Mg2LiAlSe4 [Cm] by r²SCAN → ΔHf -1.3 eV atom⁻¹
Rb3AgF4 [Immm] by LDA → ΔHf -2.4 eV atom⁻¹
KNaO [Cmce] by HSE → ΔHf -1.0 eV atom⁻¹
La2Rh3Zn [R-3m] by r²SCAN → ΔHf -0.7 eV atom⁻¹